* ZnTe in F-43m, Ni on Zn's site: DD-RSH-CAM nearest-neighbor Ni-Te distance (charge state 0) 2.63 Å, off-center distance of the Ni dopant, charge state 0 0.10 Å, nearest-neighbor Ni-Te distance (charge state -1) 2.57 Å, off-center distance of the Ni dopant, charge state -1 0.05 Å